Simulation summary

A Zn atom (bonded to 4 O; 3.48 Å from the defect) at an O vacancy with one H 4.1 Å away (charge -1; as H on metal; the missing O was bonded to 1 In and 3 Zn; the metals nearest to the vacant site are In at 1.4 Å, Zn at 1.8 Å, Zn at 2.1 Å, Zn at 2.7 Å and Zn at 3.3 Å) in amorphous ternary oxide containing indium and zinc in a mole ratio of 1 to 3 was studied in LAK on r2SCAN geometries (remark: such values missed their lab check; a learned potential made the glass; it may ionize in a larger cell; metals trap two of the electrons, and in HSE06 such forms are almost never as stable as charge +1; the sign means little, as η is near 1), where its ⁶⁷Zn quadrupole coupling constant (C_Q) equals -28.0 MHz.

Within DFT-r2SCAN, a Zn atom (bonded to 3 O at 1.89 to 1.97 Å) in amorphous ternary oxide containing indium and zinc in a mole ratio of 1 to 5 (quenched sample no. 6, free of defects) (remark: such values missed their lab check; a learned potential made the glass) is found to have a ⁶⁷Zn quadrupole coupling constant (C_Q) of 44.6 MHz and an electric-field-gradient (EFG) asymmetry η of 0.52.

A Zn atom (bonded to 3 O; to 4 O without the defect; 2.53 Å from the defect) at an O vacancy with one H 2.3 Å away (charge -1; as H on metal; the missing O was bonded to 2 Ga and 1 Zn; the metals nearest to the vacant site are Ga at 1.6 Å, Ga at 1.8 Å, Zn at 2.5 Å, Zn at 2.9 Å and Zn at 3.3 Å) in amorphous ternary oxide containing gallium and zinc in a mole ratio of 1 to 5 was studied in HSE06 on r2SCAN geometries (remark: such values missed their lab check; a learned potential made the glass; metals trap two of the electrons, and in HSE06 such forms are almost never as stable as charge +1), where its ⁶⁷Zn quadrupole coupling constant (C_Q) equals 46.7 MHz.

Within LAK on r2SCAN geometries, a Zn atom (bonded to 4 O; 3.70 Å from the defect) at an O vacancy (charge 0; the missing O was bonded to 1 Ga and 3 Zn; nearest metals Ga at 1.4 Å, Zn at 1.7 Å, Zn at 1.7 Å, Zn at 2.3 Å and Zn at 3.3 Å) in amorphous In-Ga-Zn-O (In:Ga:Zn = 1:1:2) (remark: such values missed their lab check; a learned potential made the glass; the sign means little, as η is near 1) is found to have a ⁶⁷Zn quadrupole coupling constant (C_Q) of 11.1 MHz.

A Zn atom (bonded to 5 O; to 4 O without the defect; 2.65 Å from the defect) at an O vacancy holding one H (charge +1; as H on metal; the missing O was bonded to 2 In and 1 Zn; nearest metals Zn at 1.9 Å, In at 2.2 Å, In at 2.6 Å, Zn at 2.7 Å and In at 3.3 Å) in amorphous ternary oxide containing indium and zinc in a mole ratio of 5 to 1 was studied in LAK on r2SCAN geometries (remark: such values missed their lab check; a learned potential made the glass; includes a lasting rearrangement of the glass), where its ⁶⁷Zn quadrupole coupling constant (C_Q) equals -20.0 MHz.

Within HSE06 on r2SCAN geometries, a Zn atom (bonded to 4 O at 1.90 to 2.09 Å) (the lower in coupling of 2 such) in amorphous In-Zn oxide (In:Zn = 2:1) (defect-free, quenched sample 7) (remark: such values missed their lab check; a learned potential made the glass) is found to have a ⁶⁷Zn quadrupole coupling constant (C_Q) of -26.5 MHz.

Within LAK on r2SCAN geometries, a Zn atom (bonded to 4 O; 3.05 Å from the defect) at an O vacancy (charge +2; the missing O was bonded to 1 In and 3 Zn; nearest metals Zn at 2.5 Å, In at 2.8 Å, Zn at 2.9 Å, Zn at 3.0 Å and Zn at 3.1 Å) in amorphous In-Zn oxide (In:Zn = 1:2) (remark: such values missed their lab check; a learned potential made the glass) is found to have a ⁶⁷Zn quadrupole coupling constant (C_Q) of 18.6 MHz.

A Zn atom (with a share of the trapped electrons; neighbours O at 2.02, 2.06 and 2.14 Å; nearest metal In at 2.59 Å; 3.03 Å from the defect) at an O vacancy holding one H (charge -1; as H on metal; the missing O was bonded to 1 In, 1 Ga and 1 Zn; nearest metals Ga at 1.8 Å, Zn at 2.1 Å, In at 2.6 Å, Zn at 3.0 Å and Ga at 3.2 Å) in amorphous In-Ga-Zn-O (In:Ga:Zn = 1:2:1) was studied in DFT-r2SCAN (remark: such values missed their lab check; a learned potential made the glass; it may ionize in a larger cell; metals trap two of the electrons, and in HSE06 such forms are almost never as stable as charge +1), where its ⁶⁷Zn quadrupole coupling constant (C_Q) equals -15.5 MHz and its electric-field-gradient (EFG) asymmetry η equals 0.86.

Within DFT-r2SCAN, a Zn atom (bonded to 4 O; 2.55 Å from the defect) (the higher in coupling of 2 such) at interstitial H (charge -1; as a hydroxyl; nearest metals Zn at 2.6 Å, Zn at 2.6 Å, In at 2.6 Å, In at 2.8 Å and In at 2.8 Å) in amorphous In-Ga-Zn-O (In:Ga:Zn = 2:1:3) (remark: such values missed their lab check; a learned potential made the glass; it may ionize in a larger cell; metals trap two of the electrons, and in HSE06 such forms are almost never as stable as charge +1; includes a lasting rearrangement of the glass) is found to have a ⁶⁷Zn quadrupole coupling constant (C_Q) of 21.9 MHz and an electric-field-gradient (EFG) asymmetry η of 0.60.

A Zn atom (neighbours O at 1.92 and 1.94 Å; H at 1.53 Å; nearest metal Zn at 2.87 Å; 1.53 Å from the defect) at an O vacancy with one H 3.0 Å away (charge -1; as H on metal; the missing O was bonded to 2 In and 1 Zn; the metals nearest to the vacant site are In at 1.4 Å, In at 2.4 Å, Zn at 2.6 Å, Ga at 3.1 Å and In at 3.7 Å) in low-density a-InGaZnO4 (ρ = 4.75 g/cm³) was studied in LAK on r2SCAN geometries (remark: such values missed their lab check; a learned potential made the glass; metals trap two of the electrons, and in HSE06 such forms are almost never as stable as charge +1), where its ⁶⁷Zn quadrupole coupling constant (C_Q) equals 52.0 MHz and its electric-field-gradient (EFG) asymmetry η equals 0.60.

A Zn atom (bonded to 4 O; 2.51 Å from the defect) at interstitial H (charge -1; as a hydroxyl; nearest metals Zn at 2.5 Å, In at 2.6 Å, In at 2.6 Å, Ga at 2.6 Å and In at 2.9 Å) in amorphous In-Ga-Zn-O (In:Ga:Zn = 3:1:1) was studied in LAK on r2SCAN geometries (remark: such values missed their lab check; a learned potential made the glass; metals trap two of the electrons, and in HSE06 such forms are almost never as stable as charge +1; includes a lasting rearrangement of the glass), where its ⁶⁷Zn quadrupole coupling constant (C_Q) equals -23.8 MHz.

A Zn atom (bonded to 5 O; 3.96 Å from the defect) at interstitial H (charge -1; as H on metal; nearest metals Zn at 1.6 Å, Zn at 1.7 Å, In at 3.3 Å, Zn at 3.5 Å and In at 3.6 Å) in amorphous In-Zn oxide (In:Zn = 1:1) was studied in DFT-r2SCAN (remark: such values missed their lab check; a learned potential made the glass; usually not the lowest form at this charge; the sign means little, as η is near 1), where its ⁶⁷Zn quadrupole coupling constant (C_Q) equals -18.6 MHz and its electric-field-gradient (EFG) asymmetry η equals 0.92.